Simulation summary

InGaZnO4 quenched into the amorphous state at 270 K ps⁻¹, Ga atom (bonded to 4 O; 3.34 Å from the defect) at an O vacancy holding one H (charge -1; as H on metal; the missing O was bonded to 2 In and 1 Zn; nearest metals In at 1.9 Å, In at 2.0 Å, In at 2.6 Å, Ga at 3.2 Å and Ga at 3.3 Å) by r²SCAN (remark: not checked against measurements; a learned potential made the glass; metals trap two of the electrons, and in HSE06 such forms are almost never as stable as charge +1; includes a lasting rearrangement of the glass; without the cell's charged background, about 0.2 eV higher per unit of positive charge; with the core hole its sign may differ) => initial-state Ga 1s core-level shift (CLS) from the mean Ga binding energy in the defect-free film 0.09 eV, Ga 1s BE shift (initial state only, same atom, defective minus pristine) 0.10 eV
amorphous indium gallium zinc oxide with an atomic ratio of In:Ga:Zn = 1:3:2, Ga atom (bonded to 4 O; 3.87 Å from the defect) at an O vacancy (charge 0; the missing O was bonded to 1 In, 1 Ga and 1 Zn; nearest metals Zn at 1.7 Å, In at 2.0 Å, Ga at 2.6 Å, Zn at 3.2 Å and Ga at 3.6 Å) by r²SCAN (remark: not checked against measurements; a learned potential made the glass; with the core hole its sign may differ) => initial-state Ga 1s core-level shift (CLS) from the mean Ga binding energy in the defect-free film -0.18 eV, Ga 1s BE shift (initial state only, same atom, defective minus pristine) -0.03 eV
amorphous-phase Ga2O3, Ga atom (bonded to 4 O; 3.52 Å from the defect) at an O vacancy holding one H (charge +1; as H on metal; the missing O was bonded to 3 Ga; nearest metals Ga at 1.7 Å, Ga at 1.9 Å, Ga at 2.5 Å, Ga at 3.1 Å and Ga at 3.5 Å) by r²SCAN (remark: not checked against measurements; a learned potential made the glass; without the cell's charged background, about 0.2 eV higher per unit of positive charge; with the core hole its sign may differ) => initial-state Ga 1s core-level shift (CLS) from the mean Ga binding energy in the defect-free film 0.49 eV, Ga 1s BE shift (initial state only, same atom, defective minus pristine) 0.13 eV
amorphous indium-gallium oxide (1:2 In:Ga), Ga atom (bonded to 4 O; 3.74 Å from the defect) at an O vacancy (charge +2; the missing O was bonded to 4 In; nearest metals In at 2.0 Å, In at 2.2 Å, In at 2.5 Å, Ga at 3.2 Å and In at 3.5 Å) by r²SCAN (remark: not checked against measurements; a learned potential made the glass; includes a lasting rearrangement of the glass; without the cell's charged background, about 0.2 eV higher per unit of positive charge; with the core hole its sign may differ) => initial-state Ga 1s core-level shift (CLS) from the mean Ga binding energy in the defect-free film -0.19 eV, Ga 1s BE shift (initial state only, same atom, defective minus pristine) -0.11 eV
amorphous indium gallium zinc oxide with an atomic ratio of In:Ga:Zn = 2:1:2, Ga atom (bonded to 5 O; 2.60 Å from the defect) at interstitial H (charge -1; as a hydroxyl; nearest metals Zn at 2.4 Å, Ga at 2.5 Å, Ga at 2.6 Å, In at 2.8 Å and Ga at 2.8 Å) by r²SCAN (remark: not checked against measurements; a learned potential made the glass; the structure isn't a minimum in HSE06; it may ionize in a larger cell; metals trap two of the electrons, and in HSE06 such forms are almost never as stable as charge +1; includes a lasting rearrangement of the glass; without the cell's charged background, about 0.2 eV higher per unit of positive charge; with the core hole its sign may differ) => initial-state Ga 1s core-level shift (CLS) from the mean Ga binding energy in the defect-free film 0.26 eV, Ga 1s BE shift (initial state only, same atom, defective minus pristine) -0.01 eV
amorphous indium-gallium oxide (1:1 In:Ga), Ga atom (bonded to 4 O; 2.86 Å from the defect) at an O vacancy holding one H (charge -1; as H on metal; the missing O was bonded to 2 In and 1 Ga; nearest metals Ga at 1.7 Å, In at 2.3 Å, In at 2.4 Å, Ga at 3.1 Å and In at 3.2 Å) by r²SCAN (remark: not checked against measurements; a learned potential made the glass; metals trap two of the electrons, and in HSE06 such forms are almost never as stable as charge +1; without the cell's charged background, about 0.2 eV higher per unit of positive charge; with the core hole its sign may differ) => initial-state Ga 1s core-level shift (CLS) from the mean Ga binding energy in the defect-free film -0.02 eV, Ga 1s BE shift (initial state only, same atom, defective minus pristine) 0.09 eV
amorphous indium gallium zinc oxide with an atomic ratio of In:Ga:Zn = 3:1:2, Ga atom (bonded to 4 O; to 5 O without the defect; 3.35 Å from the defect) at interstitial H (charge -1; as H on metal; nearest metals Zn at 1.7 Å, Zn at 1.7 Å, In at 3.0 Å, In at 3.2 Å and Ga at 3.3 Å) by r²SCAN (remark: not checked against measurements; a learned potential made the glass; the structure isn't a minimum in HSE06; usually not the lowest form at this charge; includes a lasting rearrangement of the glass; without the cell's charged background, about 0.2 eV higher per unit of positive charge; with the core hole its sign may differ) => initial-state Ga 1s core-level shift (CLS) from the mean Ga binding energy in the defect-free film 0.10 eV, Ga 1s BE shift (initial state only, same atom, defective minus pristine) -0.21 eV
amorphous In-Ga oxide (In:Ga = 3:1), Ga atom (bonded to 5 O; 2.39 Å from the defect) at interstitial H (charge +1; as a hydroxyl; nearest metals Ga at 2.4 Å, In at 2.5 Å, Ga at 2.5 Å, In at 2.6 Å and In at 3.3 Å) by r²SCAN (remark: not checked against measurements; a learned potential made the glass; without the cell's charged background, about 0.2 eV higher per unit of positive charge; with the core hole its sign may differ) => initial-state Ga 1s core-level shift (CLS) from the mean Ga binding energy in the defect-free film -0.02 eV, Ga 1s BE shift (initial state only, same atom, defective minus pristine) 0.19 eV
amorphous indium gallium zinc oxide with an atomic ratio of In:Ga:Zn = 1:4:1, Ga atom (neighbours O at 1.86, 1.86 and 1.88 Å; H at 1.60 Å; nearest metal Ga at 3.02 Å; 1.6 Å from the defect) at an O vacancy holding two H (charge 0; as two H on metals; the missing O was bonded to 3 Ga; nearest metals Ga at 1.8 Å, Ga at 2.0 Å, Ga at 2.4 Å, Ga at 2.8 Å and Zn at 3.2 Å) by r²SCAN (remark: not checked against measurements; a learned potential made the glass; with the core hole its sign may differ) => initial-state Ga 1s core-level shift (CLS) from the mean Ga binding energy in the defect-free film 0.18 eV, Ga 1s BE shift (initial state only, same atom, defective minus pristine) 0.02 eV